crystal	space group	theory	heat of formation [eV atom⁻¹]
K2Ru3Ge3	P-6m2	r2SCAN+rVV10	-0.1